Ti2PtPdGa2 (space group P-6m2), at 8 GPa
functional: DFT-PBEsol
change in cell volume: -4.354 %